DFT results

r2SCAN run on hexagonal intermetallic LaCuSn [P6₃/mmc, hexagonal] finished: R(450 nm) = 39 %, R(550 nm) = 40 %, R(633 nm) = 45 %, R(650 nm) = 46 %
r2SCAN run on Mg2AlO2(BO3) [Pbam] finished: B NQCC (absolute value) = 2.68 MHz, highest NQR transition frequency for B = 1.34 MHz